{"formula": "Au1 Ca1 In4 Ir1 Sr1", "sg": "P1", "xc": "vdW-DF-C09", "electronic density of states near the Fermi level (within about 0.4 eV) [states/eV per atom]": 0.467}
{"formula": "Se8 Ta1 W3", "sg": "P-6m2", "case": "uniaxial strain ε = +2% along [11-20]", "xc": "DFT-LDA", "electronic density of states near the Fermi level (within about 0.4 eV) [states/eV per atom]": 0.201}
{"formula": "La2 O5 Si1", "sg": "C2/c", "case": "ε_biax = -3% in the (001) plane", "xc": "DFT (PBEsol)", "remark": "doubtful", "harmonic mean of the directional hole effective masses [m₀]": 2.607}
{"formula": "Ba3 Pd8 Pt1", "sg": "R-3m", "xc": "DFT (PBEsol)", "B0 [GPa]": 108}
{"formula": "Hg1 Li2 Se4 Si1", "sg": "Ama2", "xc": "HSE06 hybrid DFT", "energy relative to the I-42m ordering [meV atom⁻¹]": 4.748}
{"formula": "P5 Sb3 Sc10 Te2", "sg": "Amm2", "xc": "r2SCAN meta-GGA", "electronic density of states near the Fermi level (within about 0.4 eV) [states/eV per atom]": 0.254}
{"formula": "Ba2 Bi1 Nb1 O6", "sg": "C2/m", "xc": "WC", "CBM effective mass [m₀]": 0.46}
{"formula": "C8H6BrN3O2", "sg": "P-1", "case": "ε_biax = -1.2% in the (001) plane", "xc": "r²SCAN+D3(BJ)", "remark": "doubtful", "CBM effective mass [m₀]": 3.98}
{"formula": "Cs2 H6 Mn1 Na1", "sg": "P-3m1", "case": "ε_biax = -3% in the (0001) plane", "xc": "DFT (PBEsol)", "cell volume per atom [Å³/atom]": 17.4}
{"formula": "As1 Pd1 Ru1", "sg": "F-43m", "xc": "r2SCAN meta-GGA", "electronic density of states near the Fermi level (within about 0.2 eV) [states/eV per atom]": 0.443, "average electron speed at the Fermi level [10⁵ m/s]": 6.528}
{"formula": "Mn4Fe4Ni", "sg": "I4/mmm", "xc": "DFT (PBEsol)", "electronic density of states near the Fermi level (within about 0.2 eV) [states/eV per atom]": 1.326, "spin polarisation near the Fermi level [%]": -2.80, "largest atomic spin magnetic moment [μ_B]": 2.027}
{"formula": "AlB2-type NbB2", "sg": "P6/mmm", "xc": "WC", "electronic density of states near the Fermi level (within about 0.2 eV) [states/eV per atom]": 0.341, "average electron speed at the Fermi level [10⁵ m/s]": 8.208}
{"formula": "Co2 Cu3 Pd2", "sg": "Imm2", "case": "uniaxial strain ε = -1% along [100]", "xc": "HSEsol", "calculated energy band gap [eV]": 0.00}
{"formula": "Ca4SbS2Cl", "sg": "I4/mmm", "xc": "DFT (PBEsol)", "θD from elastic constants [K]": 351.6}
{"formula": "Se3 Te5 V2 W2", "sg": "P3m1", "xc": "HSEsol", "magnetic moment per atom [μB/atom]": 0.17}
{"formula": "C12H24N2S2", "sg": "P-1", "xc": "DFT-LDA", "calculated direct band gap [eV]": 1.980}